Calculated properties

crystal & case & method & net atoms-in-molecules (AIM) charge of the adsorbate [e] & adsorbate-induced work function change [eV] & highest unscaled harmonic adsorbate frequency ω_max [cm^-1] \\
\hline
atomic H adsorbed on Al/Ni-terminated NiAl(110) precovered with 6.4 NH per nm² & 0.94 nm² cell & rev-vdW-DF2 & -0.45 & -0.02 & 1186 \\